Calculated properties

formula, space group, system, functional, remark, ΔE_sub [eV]
monoclinic K6Si2O7, P21/c, "oxygen-site nitrogen (N(O)) (site 3 of 4), 1 in 14", SevenNet-l3i5+D3(BJ) (machine-learned potential), -, 5.20
orthorhombic Zr3TiO8, Fmm2, "oxygen-site chlorine (Cl(O)) (3-fold site), 1 in 16", DFT-PBE, doubtful: it relaxed to a cell whose proportions differ from the given one's by over 8%, 4.02
Mn3Sn, P63/mmc, "Pb substituting for Sn, 1 in 6", DFT-PBE, doubtful: it includes the strain energy of another functional's geometry, 1.24
Ga2NP, P-4m2, "S substituting for N, 1 in 8", DFT-PBE, doubtful: it includes the strain energy of another functional's geometry, -1.36